Calculated properties

reduced-density amorphous InGaZnO₄ (ρ = 5.24 g cm⁻³), Ga atom (bonded to 4 O; 3.28 Å from the defect) at interstitial H (charge -1; as H on metal; nearest metals In at 1.8 Å, Zn at 2.7 Å, Zn at 2.7 Å, Ga at 2.9 Å and Ga at 3.3 Å) by HSE06 on r²SCAN geometries (remark: such values missed their lab check; a learned potential made the glass; usually not the lowest form at this charge) → quadrupole coupling C_Q of ⁷¹Ga 23.6 MHz
amorphous In-Ga-Zn oxide (In:Ga:Zn = 2:1:2), Ga atom (bonded to 4 O; to 5 O without the defect; 1.76 Å from the defect) at an O vacancy (charge 0; the missing O was bonded to 1 In, 1 Ga and 2 Zn; nearest metals Zn at 1.6 Å, Ga at 1.8 Å, Zn at 1.8 Å, In at 2.9 Å and Zn at 3.4 Å) by LAK on r²SCAN geometries (remark: such values missed their lab check; a learned potential made the glass) → quadrupole coupling C_Q of ⁷¹Ga 15.0 MHz
amorphous Ga₂O₃, Ga atom (bonded to 4 O; 3.99 Å from the defect) at interstitial H (charge +1; as a hydroxyl; nearest metals Ga at 2.3 Å, Ga at 2.4 Å, Ga at 2.4 Å, Ga at 2.8 Å and Ga at 3.0 Å) by r2SCAN (remark: such values missed their lab check; a learned potential made the glass) → quadrupole coupling C_Q of ⁷¹Ga -17.0 MHz, field-gradient asymmetry η 0.62